Computed values

| formula | space group | theory | volume per atom [Å^3/atom] |
|---|---|---|---|
| Al$_{2}$MnMo$_{3}$C$_{2}$ | P3m1 | r²SCAN | 13 |